Calculated properties

At the r²SCAN level, an O atom (bonded to 2 Ga and 1 Zn at 1.85 to 1.95 Å) (the lower in coupling of 2 such) in amorphous InGaZnO₄ (defect-free, quenched sample 8) (remark: such values missed their lab check; a learned potential made the glass) shows a quadrupole coupling C_Q of ¹⁷O of 3.82 MHz and a field-gradient asymmetry η of 0.83.
According to HSE06 on r2SCAN geometries, an O atom (bonded to 2 In and 1 Ga; 3.23 Å from the defect) at an O vacancy (charge +2; the missing O was bonded to 1 In and 2 Ga; nearest metals Ga at 2.2 Å, In at 2.3 Å, Ga at 2.4 Å, Ga at 3.4 Å and Zn at 3.5 Å) in amorphous In-Ga-Zn-O (In:Ga:Zn = 2:3:1) (remark: such values missed their lab check; a learned potential made the glass) has a quadrupole coupling C_Q of ¹⁷O of 5.04 MHz.
At the r²SCAN level, an O atom (bonded to 1 In, 1 Ga and 2 Zn; 3.97 Å from the defect) at interstitial H (charge +1; as a hydroxyl; nearest metals Ga at 2.4 Å, Zn at 2.6 Å, In at 2.6 Å, Ga at 3.1 Å and Ga at 3.5 Å) in amorphous In-Ga-Zn-O (In:Ga:Zn = 1:1:4) (remark: such values missed their lab check; a learned potential made the glass; the sign means little, as η is near 1) shows a quadrupole coupling C_Q of ¹⁷O of 2.81 MHz and a field-gradient asymmetry η of 0.98.
According to r2SCAN with semicore states, an O atom (bonded to 3 Ga at 1.82 to 2.22 Å) in a-GaZnO (Ga:Zn = 5:1) (defect-free, quenched sample 1) (remark: such values missed their lab check; a learned potential made the glass) has a quadrupole coupling C_Q of ¹⁷O of 5.29 MHz.